{"compound": "Ti2LuN2", "space_group": "Immm", "system": "isolated Cu solute atom", "method": "DFT-r2SCAN", "Cu solution energy E_sol [eV]": 2.92, "Cu solution enthalpy at saturation [eV]": 3.08, "Cu-induced volume change per dopant atom [Å^3]": -0.5, "enthalpy of solution at saturation relative to that from the pure element [eV]": 0.15}
{"compound": "La3GaTe6", "space_group": "Cmc21", "method": "DFT-r2SCAN", "magnetization M [μB per atom]": 0.00}
{"compound": "SrAgAs", "space_group": "P63/mmc", "system": "elements: metals", "method": "DFT-r2SCAN", "remark": "another defect is cheaper", "ΔE for the lowest-energy site swap of two unlike atoms [eV]": 2.39}
{"compound": "CdLaCsTe3", "space_group": "Cmcm", "method": "DFT-HSE06", "computed minimum direct band gap [eV]": 2.46}